Calculated properties

elementary step SiF* + H* → HF* + Si* on CoSi(100) with mixed Co/Si termination by RPBE//rev-vdW-DF2 (remark: not checked against measurements) → reaction energy relative to isolated adsorbed species, without coadsorbate interactions 1.08 eV